Task: estimate the LDA result for GaAlAsSb [R3m] (remark: without LO-TO splitting).
Answer: highest Γ-point phonon frequency 329 cm⁻¹

Q: What does GGA-PBEsol give for Pt_Cu in MoSi2-type Hf2Cu [I4/mmm, #139] (-0.8% (001) epitaxial strain, dopant fraction 1/9)?
A: The lattice parameter a is 3.109 Å, the average distance from the dopant site to its 12 nearest neighbors is 2.910 Å and the atomic volume change ΔΩ/Ω0 is 0.476 %.

Task: estimate the GGA-PBEsol result for h-zirconium ruthenium phosphide.
Answer: V/N 14.9 Å³ per atom

Q: What does GGA-PBEsol give for the (001) facet of Hf2TiN3 [I4/mmm, #139] (6.7 Å thick film) (remark: doubtful: it includes the strain energy of another functional's geometry)?
A: The surface energy σ is 1.59 J/m^2.

Task: estimate the MACE-MPA-0 (machine-learned potential) result for Va_La^{×} in LaYAl2O6 [R32, #155] (40-atom cell, chemical potentials of the pure elements).
Answer: defect formation enthalpy ΔHf 11.99 eV

Q: What does RPBE give for the (110) surface of CsKS [F-43m] (10.9 Å film)?
A: The VBM depth below vacuum is 2.42 eV.

Task: estimate the LDA result for Pb_Pt in Pt2CuAl [P4/mmm, #123] (1/16 substitution).
Answer: density of states N(E) averaged over approximately EF ± 0.4 eV 0.263 states/eV per atom

Task: estimate the GGA-PBEsol result for Cl substituting for O in monoclinic NaOH [P21/m] (1 in 8).
Answer: computed largest eigenvalue gap in the neighborhood of the Fermi level 2.228 eV and computed gap between the highest occupied and lowest unoccupied levels 0.000 eV

Q: What does SevenNet-0 (machine-learned potential) give for scheelite-type sodium perrhenate?
A: The formation energy from the elements is -1.85 eV/atom.
Experimentally, it has a formation enthalpy of -1057.1 kJ/mol (298 K).

Task: estimate the GGA-PBE result for Co_Fe in β-iron monoboride [Pnma, #62] (x_Co = 6.25%).
Answer: lattice parameter a 5.392 Å, b-axis lattice constant 2.954 Å, c-axis length 3.987 Å, average distance from the dopant site to its 7 nearest neighbors 2.121 Å and atomic volume change ΔΩ/Ω0 -0.103 %

Task: estimate the GGA-PBE result for Si_Pd^{×} in GdRuPdSi2 [I-4m2, #119] (calculated in a cell of 25 atoms).
Answer: mean outward relaxation of the nearest neighbours around the defect 0.029 Å and maximum change in position of a host atom 0.055 Å

Task: estimate the SevenNet-0 (machine-learned potential) result for BGaAlSb3 [P3m1].
Answer: formation energy from the elements 0.16 eV/atom

Q: What does rev-vdW-DF2 give for the (110) surface of ZnTe [F-43m] (4.3 Å film)?
A: The conduction band minimum below the vacuum level is 3.27 eV.
Experimentally, ZnTe (F-43m) has an electron affinity of 3.5 eV (300 K).

Task: estimate the GGA-PBE result for the (001) facet of TiN (titanium nitride) (6.4 Å thick film).
Answer: surface energy σ 1.22 J/m^2

Task: estimate the GGA-PBEsol result for P substituting for C (next to 3 Nb and 3 Zr) in ZrNb3C4 [R-3m] (25% P).
Answer: density of states N(E) averaged over approximately EF ± 0.4 eV 0.408 states/eV per atom

Q: What does SevenNet-l3i5 (machine-learned potential) give for Sn2TiSiO8 [Immm]?
A: The V/N is 10.9 Å³ per atom.

Task: estimate the GGA-PBEsol result for FeCo4ZnO8 [R3m, #160].
Answer: formation energy from the elements -1.22 eV/atom

Task: estimate the GGA-PBEsol result for the (110) facet of Ga2AlSb3 [C2221, #20] (5.8 Å thick film).
Answer: nearest-neighbor distance averaged over all atoms 2.622 Å, film thickness t from the outermost nuclear positions 3.953 Å and minimum nearest-neighbour distance 2.586 Å

Task: estimate the GGA-PBEsol result for the (11-20) surface of Si2CGe [P3m1] (3.4 Å film).
Answer: surface energy σ 0.52 J/m^2

Task: estimate the LDA result for ordered In0.5Ga0.5Se [P-3m1, #164].
Answer: me* 0.07 m_e

Task: estimate the r²SCAN+SOC result for Au_Ni in NiSi (nickel monosilicide) [Pmmn, #59] (1/16 substitution).
Answer: density of states N(E) averaged over approximately EF ± 0.4 eV 0.318 states/eV per atom

Task: estimate the GGA-PBE result for Nb_Ta in delta-TaNi3 (1/8 substitution).
Answer: density of states N(E) averaged over approximately EF ± 0.4 eV 0.642 states/eV per atom

Task: estimate the GGA-PBEsol result for the (100) facet of Cd3SSeTe [Imm2, #44] (6.6 Å thick film).
Answer: VBM depth below vacuum 5.41 eV

Task: estimate the GGA-PBE result for the (001) facet of ZrAs2 (zirconium diarsenide) [Pnma, #62] (18.2 Å thick film).
Answer: nearest-neighbor distance averaged over all atoms 2.696 Å, film thickness t from the outermost nuclear positions 16.94 Å and minimum nearest-neighbour distance 2.592 Å

Task: estimate the GGA-PBEsol result for TiNbS4 [Cmmm, #65].
Answer: total density of states (TDOS) at EF 0.499 states/eV per atom

Q: What does GGA-PBE give for ZrGeSi [F222, #22] (remark: doubtful: it includes the strain energy of another functional's geometry)?
A: The formation energy from the elements is -0.53 eV/atom.

Task: estimate the GGA-PBEsol result for a sheet of MnFeSe2 [P-4m2] (4 layers).
Answer: density of states N(E) averaged over approximately EF ± 0.2 eV 0.895 states/eV per atom, spin polarization near the Fermi level 0.24 % and maximum spin magnetic moment on a single atom 1.830 μB

Task: estimate the LDA result for MnS (manganese(II) sulfide) [Fm-3m, #225] (remark: doubtful).
Answer: formation energy from the elements -0.41 eV/atom
Measurements on MnS (α, Fm-3m) find a formation enthalpy of -51.2 kcal/mol (298 K).

Q: What does r²SCAN+rVV10 give for a 2D sheet of GeSb2S2Te2 [R3m, #160] (layer number N = 1) (remark: doubtful)?
A: The VBM depth below vacuum is 6.27 eV.

Q: What does PET-OMAD-S (machine-learned potential) give for AgCuIn4 [I422, #97]?
A: The single-crystal elastic constant C44 is 11.88 GPa, the VRH Poisson's ratio is 0.383, the isotropic aggregate VP is 3.214 km/s, the transverse acoustic velocity vT in polycrystalline form is 1.400 km/s and the Debye temperature (elastic) is 172.0 K.

Task: estimate the GGA-PBEsol result for H_i^{×} in La5Sb3 [P63/mcm, #193] (calculated in a cell of 32 atoms).
Answer: density of states N(E) averaged over approximately EF ± 0.4 eV 0.912 states/eV per atom

Task: estimate the revPBE result for 2H-zinc selenide.
Answer: computed largest eigenvalue gap in the neighborhood of the Fermi level 1.316 eV and computed gap between the highest occupied and lowest unoccupied levels 1.316 eV
As measured, it has a band gap of 2.83 eV (wurtzite, 300 K, direct).